First-principles data

Calculations on Cu24MgAl7S32 [Cmm2] with r2SCAN yield an optical transmission window width above the lowest-energy plasmon of 0.39 eV, a spectral width of the hyperbolic region of 0.00 eV, a metric chroma (C*) of 35, a color coordinate L* of 31, a red–green coordinate a* of 35 and a yellowness (b*) of -4.
With r2SCAN, we obtain for Na2Li2NbO4 [P2/c] an optical transmission window width above the lowest-energy plasmon of 2.92 eV, a spectral width of the hyperbolic region of 1.50 eV, a metric chroma (C*) of 14, a color coordinate L* of 28, a red–green coordinate a* of 13 and a yellowness (b*) of -6.
Calculations on Ba3ScTe5 [P6_3/mcm] with r2SCAN+rVV10 yield an optical transmission window width above the lowest-energy plasmon of 0.00 eV, a spectral width of the hyperbolic region of 0.79 eV, a metric chroma (C*) of 4, a color coordinate L* of 59, a red–green coordinate a* of -2 and a yellowness (b*) of -4.
With r2SCAN, we obtain for Sr4La5C18 [P4/mmm] an optical transmission window width above the lowest-energy plasmon of 0.60 eV, a spectral width of the hyperbolic region of 0.00 eV, a metric chroma (C*) of 46, a color coordinate L* of 40, a red–green coordinate a* of 43 and a yellowness (b*) of 16.
Calculations on Ge3Te2Se6 [Cccm] with r2SCAN+rVV10 yield an optical transmission window width above the lowest-energy plasmon of 0.00 eV, a spectral width of the hyperbolic region of 1.25 eV, a metric chroma (C*) of 6, a color coordinate L* of 52, a red–green coordinate a* of -3 and a yellowness (b*) of -5.
With r2SCAN, we obtain for CaYTe2 [P4/mmm] an optical transmission window width above the lowest-energy plasmon of 0.00 eV, a spectral width of the hyperbolic region of 0.00 eV, a metric chroma (C*) of 24, a color coordinate L* of 38, a red–green coordinate a* of -3 and a yellowness (b*) of -23.
With r2SCAN, we obtain for BaSrLa2O4 [P4/mmm] an optical transmission window width above the lowest-energy plasmon of 0.00 eV, a spectral width of the hyperbolic region of 0.00 eV, a metric chroma (C*) of 39, a color coordinate L* of 54, a red–green coordinate a* of 33 and a yellowness (b*) of 20.
With r2SCAN, we obtain for Ba3InTa4O12 [Im-3m] an optical transmission window width above the lowest-energy plasmon of 2.89 eV, a spectral width of the hyperbolic region of 0.00 eV, a metric chroma (C*) of 44, a color coordinate L* of 24, a red–green coordinate a* of 41 and a yellowness (b*) of -14.